compound	symmetry	system	theory	remark	E$_{surf}$ [J/m^2]	expt.
ordered Ba$_{0.5}$Sr$_{0.5}$F$_2$	R-3m, #166	(11-20) slab, slab thickness = 6.4 Å	DFT-PBE	-	0.45	-
chalcopyrite CuInS2	I-42d	(110) surface, 5.8 Å film	PET-OMAD-S (machine-learned potential)	-	0.45	-
In3Al2As5	R3m	(11-20) surface, 4.2 Å film	PET-MAD-S 1.6 (machine-learned potential)	-	0.53	-
calcium carbide CaC$_2$	I4/mmm, #139	(001) slab, slab thickness = 12.7 Å	PET-OMat-S (machine-learned potential)	-	0.65	-
BiNaSSe	R3m, #160	(11-20) slab, slab thickness = 6.1 Å	DFT-PBEsol	-	0.64	-
ordered Ta$_{0.5}$Nb$_{0.5}$C	R-3m, #166	(10-10) slab, slab thickness = 5.4 Å	DFT-r2SCAN	doubtful: it includes the strain energy of another functional's geometry	3.36	-
RbC2N3	Pbcm	(100) surface, 8.6 Å film	rSCAN	doubtful: it includes the strain energy of another functional's geometry	0.20	-
titanium silicide TiSi	Cmmm, #65	(010) slab, slab thickness = 12.3 Å	PET-OMat-S (machine-learned potential)	-	1.03	-
h-MgO	P63/mmc	(11-20) surface, 10.5 Å film	LAK	doubtful: it includes the strain energy of another functional's geometry	1.37	MgO (Fm-3m): mean surface energy 1 J/m² (298 K)
rubidium thallium telluride RbTlTe	Pnma, #62	(010) slab, slab thickness = 5.1 Å	DFT-PBEsol	-	0.18	-
GeSi$_4$C	Imm2, #44	(010) slab, slab thickness = 5.4 Å	PET-OMAD-S (machine-learned potential)	-	1.38	-
Rh	Fm-3m	(111) surface, 15.3 Å film	DFT-PBEsol	-	2.43	-
ordered Sn$_{0.5}$Si$_{0.5}$O$_2$	Cmmm, #65	(010) slab, slab thickness = 12.9 Å	WC	doubtful: it includes the strain energy of another functional's geometry	1.20	-
B2 ScMg	-	(110) slab, slab thickness = 10.1 Å	WC	doubtful: it includes the strain energy of another functional's geometry	1.13	-
lanthanum nickel silicide La$_2$NiSi$_3$	P-6m2, #187	(11-20) slab, slab thickness = 4.0 Å	SevenNet-l3i5 (machine-learned potential)	-	1.03	-
lanthanum platinum germanide LaPtGe	I4$_1$md, #109	(110) slab, slab thickness = 7.6 Å	PET-OMat-S (machine-learned potential)	-	0.91	-
intermetallic Ni$_2$InSn	Fm-3m, #225	(110) slab, slab thickness = 9.0 Å	DFT-PBE	-	0.59	-
intermetallic Ag$_3$Cd	Pnnm, #58	(100) slab, slab thickness = 10.0 Å	DFT-PBEsol	-	1.01	-
zircon-type LuPO4	I41/amd	(110) surface, 7.2 Å film	DFT-PBEsol	-	1.01	-
ordered Ta$_{0.5}$Nb$_{0.5}$Ru	P4/mmm, #123	(110) slab, slab thickness = 6.4 Å	rVV10	doubtful: it includes the strain energy of another functional's geometry	2.53	-
sodium lanthanum telluride NaLaTe$_2$	R-3m, #166	(10-10) slab, slab thickness = 6.6 Å	vdW-DF-C09	doubtful: it includes the strain energy of another functional's geometry	0.73	-
MgZnO2	P3m1	(11-20) surface, 9.8 Å film	SevenNet-l3i5+D3(BJ) (machine-learned potential)	-	1.43	-
NiTiGeSi	Pmn2$_1$, #31	(100) slab, slab thickness = 5.8 Å	DFT-PBEsol	-	1.43	-
strontium ruthenium arsenide SrRu$_2$As$_2$	I4/mmm, #139	(100) slab, slab thickness = 6.2 Å	r2SCAN+SOC	doubtful: it includes the strain energy of another functional's geometry	1.49	-
wurtzite InN	P6$_3$mc, #186	(11-20) slab, slab thickness = 7.2 Å	DFT-PBE	-	1.24	-
t-ZrO$_2$	-	(100) slab, slab thickness = 5.4 Å	DFT-PBEsol	doubtful: it includes the strain energy of another functional's geometry	1.77	ZrO2 (tetragonal, P42/nmc): mean surface energy 0.9 J/m² (nanostructure, surface enthalpy, nanocrystalline samples, area from XRD crystallite size, oxide melt solution calorimetry)
ordered GaP$_{0.5}$Sb$_{0.5}$	R3m, #160	(11-20) slab, slab thickness = 8.3 Å	r2SCAN+D3(BJ)-ATM	-	0.65	-
intermetallic WMo$_2$	Fmmm, #69	(010) slab, slab thickness = 6.7 Å	SevenNet-l3i5 (machine-learned potential)	-	2.58	-
Hf$_2$MgN$_3$I	P4/mmm, #123	(110) slab, slab thickness = 4.5 Å	DFT (LDA)	doubtful: it includes the strain energy of another functional's geometry	0.91	-
rock-salt LaS	Fm-3m	(001) surface, 14.5 Å film	DFT-PBEsol	-	0.64	-
BaSiN$_2$	Cmce, #64	(001) slab, slab thickness = 11.3 Å	DFT-PBEsol	-	1.46	-
Al2GaP2As	Imm2	(010) surface, 17.6 Å film	PET-OMAD-S (machine-learned potential)	-	1.02	-